Calculated properties

An oxygen vacancy defect in hafnium zirconate (HfZrO4) [Pc, No. 7] (polar orthorhombic phase, Hf and Zr in alternate (001) planes, charge -1, spin 1/2, on the O site with 2 Hf and 2 Zr at a mean 2.19 Å, about C1 symmetry, nucleus: O with 2 Zr at 2.01 to 2.22 Å and 1 Hf at 2.08 Å, 2.22 Å from the atom with the most spin) was studied in HSE06, where its smallest-magnitude principal value of the ¹⁷O hyperfine tensor equals -6.07 MHz, its ¹⁷O principal hyperfine coupling constant (middle by magnitude) equals -6.29 MHz, its ¹⁷O principal hyperfine coupling constant (largest in magnitude) equals -15.7 MHz and its core correction A_1c to the ¹⁷O Fermi-contact hyperfine coupling equals 2.05 MHz.
Within HSE06, Ge on Si's site next to N on O's site in alpha-quartz SiO2 [P3221] (charge +1, spin 1, about C1 symmetry, nucleus: O with 1 Si at 1.63 Å and 1 Ge at 1.71 Å, 2.7 Å from the atom with the most spin) is found to have a smallest-magnitude principal value of the ¹⁷O hyperfine tensor of -4.64 MHz, a ¹⁷O principal hyperfine coupling constant (middle by magnitude) of -5.77 MHz, a ¹⁷O principal hyperfine coupling constant (largest in magnitude) of -13.8 MHz and a core correction A_1c to the ¹⁷O Fermi-contact hyperfine coupling of 2.23 MHz.